DFT results

* 4H-SiC (space group P63mc), B on Si's site, on the hexagonal site of Si, net spin 1 μB at charge 0 and 0 μB at charge -1: r²SCAN + one-dimensional multiphonon theory with HSE06 coupling (remark: such values missed their lab check badly, and real capture can be far faster) direct multiphonon electron capture cross-section at 300 K, charge state 0 1.9e-22 cm²
* beta-Ga2O3 (space group C2/m), C on O's site next to C on O's site, charge -1, spin 1/2, on the O site with 3 Ga at a mean 1.87 Å and the O site with 3 Ga at a mean 1.87 Å, about C2h symmetry, nucleus: Ga with 5 O at 1.96 to 2.25 Å and 1 C at 1.99 Å, 1.99 Å from the atom with the most spin, mean of 2 alike: r²SCAN on HSE06 geometries (remark: the isotropic part lacks core polarization; in a test radical the isotropic part was over 25% off the all-electron value) ⁶⁹Ga isotropic hyperfine coupling -91.7 MHz, Ga-69 dipolar hyperfine constant A_dip (A∥ = A_iso + 2A_dip) 1.66 MHz
* amorphous In-Ga-Zn oxide (In:Ga:Zn = 3:1:2), O atom (neighbours In at 2.04 Å (which has 5 O), In at 2.07 Å (5 O), In at 2.08 Å (5 O)), defect-free, quenched sample 3: LAK ΔSCF on r²SCAN geometries (remark: not checked against measurements; a learned potential made the glass) ΔBE(O 1s) relative to the O mean in the defect-free film -0.41 eV
* the Σ11 (113)[1-10] symmetric tilt grain boundary in CsCl-type IrAl: r2SCAN meta-GGA shortest aluminum-aluminum distance 2.85 angstrom, closest Al-Ir approach 2.43 angstrom, shortest iridium-iridium distance 2.60 angstrom
* wurtzite gallium mononitride (space group P63mc, #186), V_Ga–V_N pair, q = +3, S = 3/2, approximate Cs symmetry: DD-PBE0 on HSE06 geometries (remark: a state with opposed spins is lower; the ground state is unsure) sum of Ga atomic spin populations -0.02 electrons, sum of N atomic spin populations 3.02 electrons
* polar orthorhombic (Pca21) ZrO2 with Si on 6.25% of the cation sites, with the dopants filling adjacent cation planes in turn, normal to the polar phase's c axis, stress-free, Zr30Si2O64 cell, single domain, axis 1 the long one and 3 along the polarization as counted from fluorite: r2SCAN meta-GGA (remark: not checked against measurements) piezoelectric strain constant d33 -2.1 pm/V, piezoelectric strain constant d31 -5.2 pm/V, piezoelectric strain constant d32 -3.7 pm/V, piezoelectric strain constant d15 -7.0 pm/V, piezoelectric strain constant d24 10.2 pm/V, clamped-film piezoelectric coefficient d33,f along c -4.47 pm/V
* CaF2-type nickel disilicide, point defect Ga_Si: RPBE (remark: not checked against measurements) triply degenerate eigenvalue of the elastic dipole tensor (> 0 for dilatation of the crystal) 1.4 eV
* free pair of neutral palladium and osmium atoms, most stable electronic state found within the spin-unrestricted approach: scalar-relativistic CCSD(T) (remark: unlike r2SCAN's) net number of unpaired electrons at 1.2 Å 0.00, net number of unpaired electrons at 1.4 Å 0.00, net number of unpaired electrons at 1.6 Å 2
* amorphous SiO2 with 4.1 F per nm², etch step (*O)SiF3 + HF(g) + NH3(g) → *OH + NH3(g) + SiF4(g) (HF breaking the last Si-O back bond, with NH3 as the proton's relay; once the site has reacted with 1 HF), at the Si that starts bonded to F at 1.56, F at 1.57, F at 1.57 and O at 1.61 Å, whose 1.61 Å bond breaks, 1.45 nm² cell: HSE06-D3(BJ)//r²SCAN+rVV10 with a CCSD(T) cluster correction (remark: not checked against measurements; a lower adsorbed state, with the proton already passed, may exist; one patch of a glass that a learned potential made; one site of one small amorphous model; the surface is metastable, as it has a lower form) energy change on co-adsorbing the two unreacted molecules (negative means bound) -1.04 eV
* rhodium monosilicide (space group P213, #198), suspended 0.44 nm diameter [110]-oriented nanowire, 8 atoms/cell, cell formula Rh4Si4, 300 K, I ∥ wire axis: PBEsol + non-self-consistent spin-orbit coupling on rescaled r²SCAN geometries (remark: not checked against measurements; partly reconstructed from the ideal cut) ballistic conductance at E − EF = -0.2 eV 1.09 G₀, ballistic conductance at E − EF = -0.1 eV 1.25 G₀, ballistic conductance at E − EF = +0.1 eV 1.02 G₀, ballistic conductance at E − EF = +0.2 eV 0.990 G₀
* Σ83 (119)[1-10] symmetric tilt grain boundary in diamond-cubic C: r2SCAN meta-GGA (remark: not checked against measurements; a lower structure may exist; may not be converged) work of separation of the interface 7.04 J/m²
* model 2 of the a-SiO2/a-InGaZnO4 interface with a nearby O vacancy and added N, 1.8 Å from interface 2 on the amorphous SiO2 side: r2SCAN meta-GGA (remark: one site in one model; shallow levels aren't counted) stable defect charge at EF − EV = 0, with EV that of a-InGaZnO4 2 e, most stable charge state when EF lies at the CBM of a-InGaZnO4 -1 e
* the gas-phase reaction SnH3(NEt2) → SnH2 + HNEt2: CCSD(T)//PBE0-D3(BJ) (remark: not checked against measurements) enthalpy of activation at 298 K (one step) 178.4 kJ/mol
* As-substituted Si (Fd-3m, dopant site fraction 3.12%, dopant density 1.5×10²¹ cm⁻³), without spin-orbit coupling, periodic arrangement of neutral dopant atoms, undoped bulk r2SCAN cell dimensions: TASK on r²SCAN geometries (remark: not checked against measurements) electron Fermi energy referenced to the conduction band edge 0.369 eV
* amorphous oxide with a metal composition of In:Ga:Zn = 2:3:1, Ga atom (bonded to 5 O; 3.50 Å from the defect) (the higher in coupling of 2 such) at an O vacancy (charge 0; the missing O was bonded to 1 In and 2 Ga; nearest metals Ga at 1.5 Å, Ga at 1.5 Å, In at 2.3 Å, Ga at 2.7 Å and Ga at 3.5 Å): r2SCAN meta-GGA (remark: such values missed their lab check; a learned potential made the glass) ⁷¹Ga NMR quadrupolar coupling parameter C_Q -11.2 MHz, EFG tensor asymmetry 0.64
* α-Al2O3 (space group R-3c), Mg on Al's site, in its lowest form at each charge: HSE06 hybrid DFT (remark: not checked against measurements) P_min (q = -1, EF at VBM), lowest principal value of the elastic dipole tensor Pij (P > 0 for expansion) 1.4 eV, intermediate principal component of the defect elastic dipole in charge state -1, Fermi energy at the valence-band maximum, positive for a defect that expands the host 10.8 eV, highest elastic dipole principal value for the defect with charge -1, Fermi level at the top of the valence band (expansion positive) 10.8 eV